Calculated properties

At the r²SCAN+rVV10 level, the BaO(001)–NiAl(110) interface (remark: this method failed a lab check: a work of adhesion's change between two substrates) shows an interfacial cleavage energy of 0.97 J/m², a W_adh (upper limit 2 × metal surface energy) of 0.97 J/m² and a contact angle of 121 deg.